crystal; space group; system; functional; remark; result; lab value
hexagonal AuCaSb; #186; +1.6% biaxial strain in the (10-10) plane; DFT (r2SCAN); doubtful: the k-mesh, or the interpolation on it, may be too coarse; density of states within about 0.2 eV of the Fermi energy 0.056 states/eV per atom; -
cubic GeMn3; #221; +3% uniaxial strain along [001], other dimensions held; DFT-LDA; -; "density of states within about 0.2 eV of the Fermi energy 1.222 states/eV per atom; mean magnitude of the group velocity on the Fermi surface 1.779 10⁵ m/s; spin polarization near the Fermi level 64.94 %; largest local spin magnetic moment μ_spin 1.596 Bohr magnetons"; unstrained GeMn3 (D0_19, P63/mmc): ordered moment = 2.4 μB (for Mn, 77 K, composition Mn3.4Ge)
orthorhombic CGe3Hf2Si2; #35; -; DFT-LDA; -; density of states within about 0.2 eV of the Fermi energy 0.385 states/eV per atom; -
hexagonal AuLa2Si2Zn; #187; -; rSCAN; -; density of states within about 0.2 eV of the Fermi energy 0.736 states/eV per atom; -
tetragonal AgBaPb6; #123; -; DFT (PBEsol); -; "density of states within about 0.2 eV of the Fermi energy 0.395 states/eV per atom; Hill-averaged shear modulus GH 6.84 GPa; E_Hill 19.44 GPa; c11 51.57 GPa; c12 29.76 GPa; c13 36.95 GPa"; -
orthorhombic ordered Ta0.5Nb0.5; #25; -; DFT (PBEsol); -; "density of states within about 0.2 eV of the Fermi energy 1.418 states/eV per atom; Hill-averaged shear modulus GH 55.20 GPa; E_Hill 151.3 GPa; Poisson's ratio νH in the Hill approximation 0.371; polycrystalline longitudinal elastic wave velocity vl 4.560 km s⁻¹; transverse sound velocity vt of the polycrystalline aggregate 2.067 km s⁻¹"; -
AuCu5P; P4/mmm; -; vdW-DF3-opt2; -; density of states within about 0.2 eV of the Fermi energy 0.374 states/eV per atom; -
tetragonal InMo6Si; #123; -; BLYP; -; density of states within about 0.2 eV of the Fermi energy 0.898 states/eV per atom; -